Computed values

Calculations on a 2D form of IrO2 with vdW-DF (remark: without LO-TO splitting) yield a highest zone-center phonon frequency of 504 cm-1.